First-principles data

* NbNiP2 (Pnma), r2SCAN structure, axes b < a < c: LAK + Boltzmann transport with a constant mean free path (remark: the same calculation in r2SCAN missed its lab check) ordinary weak-field Hall coefficient at 295 K (negative if electron-like) (field along a) 6.05 ×10⁻¹⁰ m³/C, ordinary weak-field Hall coefficient at 295 K (negative if electron-like) (field along b) 2.64 ×10⁻¹⁰ m³/C, ordinary weak-field Hall coefficient at 295 K (negative if electron-like) (field along c) 0.563 ×10⁻¹⁰ m³/C, ordinary weak-field Hall coefficient at 295 K (negative if electron-like) (averaged over directions) 3.09 ×10⁻¹⁰ m³/C
* transfer of CH$_{2}$CHCCH$_{2}$ from adsorbed Ir(CH$_{2}$CHCCH$_{2}$) to the Ir(111) surface, leaving an Ir adatom: rev-vdW-DF2 (remark: this method missed its lab check) activation barrier from the adsorbed reactant 0.49 eV
* gas-phase dissociative ionization e⁻ + CuH(acac) → CuH + acac⁺ (rearranged) + 2 e⁻, acac: acetylacetonato: r2SCAN-D4//ωB97X-D3(BJ) (remark: not checked against measurements) thermochemical threshold energy at 0 K 11.35 eV
* otherwise hydrogen-terminated Si(110) surface, band of the Si-H stretch of SiH bonded to Ge (one mode per cell) at the reacting site after the step SiH3* → SiH* + H2(g) (at two bonded surface atoms (Ge-SiH3 and Ge-H)), 1.3 nm² cell: DFT (PBEsol) (remark: the product may have lower forms) harmonic wavenumber 1935 cm-1
* gas-phase reaction InEt2(hmds) + H2O → InEt2(OH) + SiMe3(NHSiMe3), hmds: bis(trimethylsilyl)amido: PBE0-D3(BJ) (remark: not checked against measurements) reaction enthalpy at 298 K 3.3 kJ/mol, reaction entropy at 298 K and 1 bar 52 J/(mol K)
* perovskite SrTiO3 with 1 Mg for Ti and 2 La for Sr in 8 formula units, lowest arrangement found, stress-free, space group P1, pseudocubic axes a ≤ b ≤ c, single domain at 0 K and fixed strain: r2SCAN+rVV10 with PBEsol's Born charges and ε∞ (remark: this method missed its lab check; functionals disagree on how polar it is; the cell is polar, so this may be a frozen ferroelectric's response; omits the quantum motion that keeps real SrTiO3 non-polar) lowest principal static permittivity 109, middle principal static permittivity 191, highest principal static permittivity 258
* amorphous Al2O3 with 7.2 OH per nm², reaction Hf(NEtMe)4 → Hf(NEtMe)3* + NEtMe* (Hf(NEtMe)4 = tetrakis(ethylmethylamido)hafnium), 2.22 nm² cell: HSE06-D3(BJ)//r2SCAN+rVV10 (remark: r2SCAN+rVV10 missed its lab check on barriers; includes a surface proton's move; one patch of a glass that a learned potential made; the slab has a lower form) activation barrier (from the adsorbed state) 0.99 eV
* reconstructed, initially clean β-Ga$_{2}$O$_{3}$(010) slab with 2 Cl substituted for each of 2.9 O atoms per nm², 1.37 nm² cell: r2SCAN+rVV10 (remark: a rebuilt layer, which a real surface needn't reach) mean Bader charge (added Cl bonded to 2 Ga) -0.58 e, mean Cl-Ga bond length (added Cl bonded to 2 Ga) 2.339 Å
* hydroxylated ($\bar{1}$11) surface of monoclinic HfO$_{2}$ with 2.3 terminal OH/nm² and 2.3 bridging OH/nm², loss peak (mostly the O-H stretch of OH bonded to Hf) in the infrared difference spectrum (after less before, reacting groups only, field normal to the surface, 20 cm-1 line width) of the step OH* + CF3COOH → O2CCF3* + H2O, 1.3 nm² cell: r2SCAN+rVV10 (remark: such values missed their lab check in r2SCAN+rVV10; the product may have lower forms) harmonic wavenumber 3813 cm-1
* surface reaction CH$_{2}$CH* → CH$_{2}$C* + H* on the Ni-terminated δ-Ni$_{2}$Si(100) surface (axes b < a < c): harmonic transition-state theory on RPBE//rev-vdW-DF2 log10 of the forward rate constant in s⁻¹ (200 °C) 4.2, log10 of the forward rate constant in s⁻¹ (300 °C) 5.9, log10 of the forward rate constant in s⁻¹ (400 °C) 7.0, log10 of the backward rate constant in s⁻¹ (300 °C, per site at unit coverages) 7.8
* surface reaction RuCl2(CO)3(ads) + O(ads) → RuCl2(CO)2(ads) + CO2(ads) on Ru(0001): harmonic transition-state theory on RPBE//rev-vdW-DF2 (remark: the saddle is only one stage's, and another may be higher; DFT didn't follow the whole path; further bonds break past the saddle) log10 of the forward rate constant in s⁻¹ (200 °C, per site at unit coverages) -7.1, log10 of the forward rate constant in s⁻¹ (300 °C, per site at unit coverages) -3.7, log10 of the forward rate constant in s⁻¹ (400 °C, per site at unit coverages) -1.4, log10 of the backward rate constant in s⁻¹ (300 °C, per site at unit coverages) 4.8
* single gas-phase pair of neutral Ni and Rh atoms, lowest electronic state found, relative to the separate atoms: scalar-relativistic LDA (remark: not checked against measurements) interaction energy (1.3 Å apart) 22.09 eV, interaction energy (1.4 Å apart) 11.45 eV, interaction energy (1.5 Å apart) 4.830 eV, interaction energy (1.6 Å apart) 0.667 eV, interaction energy (1.8 Å apart) -3.232 eV, interaction energy (2 Å apart) -4.265 eV
* e + RuCl(NH$_{2}$) → NH$_{2}$ + RuCl+ + 2e (dissociative ionization, gas phase): CCSD(T)//ωB97X-D3(BJ) (remark: not checked against measurements) thermochemical threshold energy at 0 K 11.31 eV
* the reaction Ti(N(CH3)2)* + H* → Ti* + HN(CH3)2* on Si/Ti-terminated C54-TiSi2(131) (axes a < b < c): optB88-vdW//rev-vdW-DF2 (remark: this method puts whole depositions too far uphill) reaction energy (each species adsorbed separately) 0.41 eV
* a-InGaZnO (In:Ga:Zn = 4:2:3), O atom (bonded to 1 In, 1 Ga and 1 Zn at 1.83 to 2.10 Å) (the higher in coupling of 2 such), defect-free, quenched sample 6: HSE06 on r2SCAN geometries (remark: such values missed their lab check; a learned potential made the glass) quadrupole coupling C_Q of ¹⁷O 5.39 MHz
* a-InGaZnO$_{4}$, In atom (with a share of the trapped electrons; neighbours O at 2.05, 2.22, 2.31, 2.32 and 2.47 Å; nearest metal In at 2.84 Å; 2.14 Å from the defect) at an O vacancy (charge 0; the missing O was bonded to 3 In and 1 Zn; nearest metals In at 1.3 Å, In at 2.1 Å, Zn at 2.2 Å, In at 2.9 Å and Ga at 3.0 Å): HSE06 ΔSCF on r2SCAN geometries (remark: not checked against measurements; a learned potential made the glass) core-level In 3d binding-energy shift (relative to its element's mean in the defect-free film) -0.31 eV
* second transition state in the aqueous cleavage of the Si-H bond of Si(SiH3)(OH)2-H (a cluster model of silicon) by water, 3 further explicit waters, in pure water, associative path; at this point: Si-H breaks and H transfer: B3LYP-D4/C-PCM Si-H distance (bond to the leaving group) 1.734 Å, magnitude of the imaginary frequency 956 cm-1
* Hf0.5Zr0.5O2/SiO2 on Si(001), O atom (bonded to 2 Si at 1.65 to 1.66 Å with an angle of 145°; 1.7 Å from the defect's centre; 0.1 Å into the Si from the Si/SiO2 interface at the channel's upper face) at a Si dangling bond (backed by two Si and one O) (charge 0; spin moment 1 μB; 0.6 Å into the Si from the Si/SiO2 interface at the channel's upper face) in a stack: PBEsol ΔSCF on HSE06 geometries (remark: atoms' shifts narrowly missed their lab check; one small model of the interface; includes this model's interface dipole) initial-state part of the O 1s shift (relative to the mean line inside the amorphous SiO2 on the channel's upper face without the defect) 0.10 eV, final-state (screening) part of the O 1s shift (relative to the mean line inside the amorphous SiO2 on the channel's upper face without the defect) -1.22 eV
* (110) SrTiO$_{3}$/LaAlO$_{3}$ perovskite SL, 3 and 1 cation planes in turn, stress-free: DFT (LDA) (remark: not checked against measurements) energy relative to 0.75 perovskite SrTiO3 + 0.25 perovskite LaAlO3 28.5 meV per formula unit
* gas-phase dissociation CH2NHMe⁻ → MeN=CH2 + H⁻, parent molecule: methylaminomethyl radical: ωB97M-V//ωB97X-D3(BJ) (remark: not checked against measurements; more diffuse functions might bind the anion more; the ion is at best metastable) dissociation energy at 0 K 0.23 eV
* rearranged form of amorphous Si3N4 with F and NH, after replacing 5.2 N per nm² by 3 F each, 1.16 nm² cell: rev-vdW-DF2//r2SCAN+rVV10 (remark: a rebuilt layer, which a real surface needn't reach; one patch of a glass that a learned potential made) shift of the vacuum level from the unmodified surface (against the potential deep in the slab) 1.28 eV
* amorphous silicon oxyfluoride (SiOF) whose F atomic fraction is 7% (represented by Si$_{36}$F$_{8}$O$_{68}$), one Cl2 molecule: transition-state theory on r2SCAN on r2SCAN+rVV10 geometries (remark: not checked against measurements; the glass is a bond-switching model; uncertain by an order of magnitude or more; a real film may be far more permeable) log10 of the permeability in mol/(m s Pa) (dilute gas, 200 °C, median over 5 cells) -31.5, log10 of the permeability in mol/(m s Pa) (dilute gas, 400 °C, median over 5 cells) -26.9, log10 of the permeability in mol/(m s Pa) (dilute gas, 900 °C, median over 5 cells) -22.1
* a-In-Ga-O (cation ratio In:Ga = 1:5), O atom (neighbours Ga at 1.79 Å (which has 4 O), Ga at 1.82 Å (4 O); 3.7 Å from the defect) at an O vacancy (charge +2; the missing O was bonded to 4 Ga; nearest metals Ga at 2.2 Å, Ga at 2.2 Å, Ga at 2.5 Å, Ga at 2.7 Å and Ga at 3.5 Å): LAK ΔSCF on r2SCAN geometries (remark: not checked against measurements; a learned potential made the glass; without the cell's charged background, about 0.2 eV higher per unit of positive charge) core-level O 1s binding-energy shift (relative to its element's mean in the defect-free film) -0.86 eV
* orthorhombic Pca2₁ ZrO$_{2}$, (011) film at +1% biaxial strain: r2SCAN+rVV10 mean Bader charge of Zr 2.69 e, mean Bader charge of O -1.35 e